Computed values

crystal & symmetry & system & method & remark & result \\
\hline
hafnium nickel germanide Hf3Ni2Ge3 & Cmcm & - & DFT (PBE) & - & cell length a 3.923 Å; lattice constant b 9.942 Å; c 13.25 Å \\
BiSbS3 & C2 & +3% biaxial strain in the (001) plane, other dimensions held & DFT (PBEsol) & - & reciprocal of the direction-averaged inverse hole effective mass 0.720 mₑ; E(ε) − E(0) 5.343 meV per atom; average of the two in-plane principal stresses (tension taken as positive) 1.072 GPa \\
lead titanium tantalum oxide Pb2TiTaO6 & I4/m & on the lattice of Ca2TiTaO6 & DFT (PBEsol) & - & average distance from each atom to its closest neighbor 2.068 Å; average Pb-site bond length (8 nearest neighbors) 2.645 Å \\
cobalt vanadium oxide CoVO4 & Cmmm & - & DFT (PBEsol) & - & volume 9 A^3/atom \\
titanium tantalum niobium nitride TiTaNb2N4 & P3m1 & - & PET-MAD-S 1.6 (machine-learned potential) & - & volume 10 A^3/atom \\
Pb2ScNbO6 (lead scandium niobate) & Amm2 & - & r2SCAN meta-GGA & doubtful & electron effective mass m* 0.99 mₑ \\
ordered Hf0.4Zr0.6O2 & I4/mmm & +3.6% biaxial strain in the (001) plane, other dimensions held & DFT (PBEsol) & - & average distance from each atom to its closest neighbor 2.235 Å; d_min(Zr–first shell) 2.242 Å; maximum first-shell Zr–neighbour separation r_max 2.244 Å \\
Pb4S2SeTe & Cmmm & -2% uniaxial strain along [010] & PET-OMat-S (machine-learned potential) & - & E(ε) − E(0) 4.484 meV per atom; uniaxial normal stress (compression negative) -2.463 GPa \\